In$_{4}$GaAlAs$_{2}$P$_{4}$ (Cm) by HSEsol (remark: doubtful: it includes the strain energy of another functional's geometry) → energy of mixing ΔE$_{mix}$ (reference states: In$_{4}$GaAlAs$_{6}$ and In$_{4}$GaAlP$_{6}$, both in space group Cm) 6.246 meV per atom
In$_{4}$GaAlAs$_{5}$P (Cm) by PBEsol (remark: doubtful: it includes the strain energy of another functional's geometry) → energy of mixing ΔE$_{mix}$ (reference states: In$_{4}$GaAlAs$_{6}$ and In$_{4}$GaAlP$_{6}$, both in space group Cm) 3.774 meV per atom